Computed values

amorphous InGaZnO4, O atom (neighbours In at 2.10 Å (which has 5 O), In at 2.12 Å (5 O), In at 2.13 Å (5 O); 2.85 Å from the defect) at an O vacancy (charge +2; the missing O was bonded to 1 In, 1 Ga and 1 Zn; nearest metals Zn at 2.3 Å, In at 2.6 Å, Ga at 2.7 Å, Zn at 3.2 Å and In at 3.4 Å) | r2SCAN with a full core hole (remark: such values missed their lab check; a learned potential made the glass) | ΔE_onset (O K-edge XAS, relative to the same atom without the defect) 0.02 eV | O K-edge absorption centroid shift relative to the same atom without the defect 0.07 eV
(101)-oriented TiO₂/SnO₂ superlattice in the rutile structure, P21/c, 2:1 cation planes per period, zero-stress geometry, ideal rutile frame, monodomain, fixed strain, 0 K | LDA (remark: the same calculation in r2SCAN+rVV10 missed its lab check; the rutile cell can't hold a distortion that may lower it; undoped rutile TiO2 comes out much too soft) | min. principal dielectric constant (static) 31.2 | middle eigenvalue of the static dielectric tensor 47.6 | static dielectric constant ε_s (largest principal component) 56.2
product complex of the gas-phase ligand exchange Al(N(CH3)2)3 + BH3 → AlH(N(CH3)2)2 + BH2N(CH3)2, multiplicity: singlet | r2SCAN-D4//ωB97X-D3(BJ) (remark: not checked against measurements) | relative enthalpy at 298 K (vs. separated reactants) -244.8 kJ mol⁻¹
second intermediate in the aqueous cleavage of the Si-N bond of Si(NHSiH3)2F-NHSiH3 (a cluster model of silicon nitride) by water (helped by NH4⁺), 3 further explicit waters, etchant at 1 mol/L, associative path; at this point: adduct | B3LYP-D4/C-PCM | interatomic distance r(Si-N) for the bond to the departing group 1.884 Å | length of the new Si-O bond 1.862 Å | angle between the newly bound group and the leaving group at the reaction center 89 deg
h-BN-like GaN with 33.3% In substitution on the cation sublattice, layers constrained to be planar, epitaxially strained to the (0001) plane of the wurtzite phase at -2% biaxial strain, single Ga₃₂In₁₆N₄₈ SQS | HSE06 on r2SCAN+rVV10 geometries (remark: not checked against measurements) | energy relative to the wz film 595.8 meV per formula unit
F-terminated amorphous Al₂O₃ (7.2 F nm⁻²), C atom (bonded to 3 H and C; one of 2 alike) of intact adsorbed iPrOH, coverage 0.90 × 10¹⁴ cm⁻² | r2SCAN+rVV10 (remark: one small patch, and a learned potential made the glass; the surface is metastable, as it has a lower form) | carbon–hydrogen bond length 1.09 Å | d(C–C) 1.51 Å | height relative to the topmost heavy atom of the surface before adsorption 1.0 Å
strontium digermanide (SrGe₂) in P-3m1, r2SCAN-optimized geometry | r2SCAN + Boltzmann transport with a constant mean free path (remark: this method missed its lab check; the mean Hall coefficient's sign depends on the scattering that is assumed; the bands' parts of the mean Hall coefficient nearly cancel, so unequal scattering could change even its sign; so anisotropic that a polycrystal's value can lie far from the mean) | ordinary low-field Hall coefficient R_H for B ∥ a at 295 K (negative for electrons) -6.82 ×10⁻¹⁰ m³/C | 295 K low-field ordinary Hall coefficient (B along c, electrons negative, holes positive) -19.8 ×10⁻¹⁰ m³/C | directionally averaged low-field Hall coefficient R_0 at T = 295 K -11.2 ×10⁻¹⁰ m³/C
polar orthorhombic (Pca21) HfO₂ with La on 6.25% of the cation sites and compensating vacancies on 1.56% of the O sites, biaxially strained (-2%) (001) film, one Hf₃₀La₂O₆₃ special quasi-random supercell, monodomain state, direction 1 the long axis and direction 3 the polar axis, with P measured from fluorite | r2SCAN (remark: not checked against measurements) | effective piezoelectric coefficient d33,f of a clamped film along the film normal -1.86 pm/V